Computed values

A dilute Pd impurity in Nb5N6 (P63/mcm) was studied in DFT (r2SCAN), where its heat of solution of Pd equals 2.13 eV, its heat of solution of Pd at saturation equals 2.23 eV and its change of volume by one atom of Pd equals 3.1 Å³.